Simulation summary

monoclinic HfO2 (P21/c), Si on Hf's site next to Si on Hf's site, net spin 1 μB at charge +1 and 0 μB at charge 0 by HISS (remark: such barriers missed their lab check, and real ones can be far lower) -> classical electron capture barrier at charge +1 from the configuration coordinate diagram 1.08 eV
diamond cubic Si (Fd-3m, No. 227), As–Pt complex (As_Si–Pt_Si), spin-polarized, total moment 1 μB at charge state 0 and 2 μB at charge state -1 by DFT-HSE06 (remark: the spin is unsure; such barriers missed their lab check, and real ones can be far lower) -> classical electron capture barrier at charge 0 from the configuration coordinate diagram 0.00 eV, E_b (Marcus), electron capture, q = 0 0.00 eV, E_b (Marcus), hole capture, q = -1 1.60 eV
4H-SiC (P63mc), N on C's site next to interstitial N, on the quasi-cubic site of C, net spin 1 μB at charge +1 and 0 μB at charge 0, in a metastable form at charge 0 by HISS (remark: it has rearranged away from the named sites; the carrier changes its orbital on the way; from an extrapolated curve; such barriers missed their lab check, and real ones can be far lower) -> classical hole capture barrier at charge 0 from the configuration coordinate diagram 0.01 eV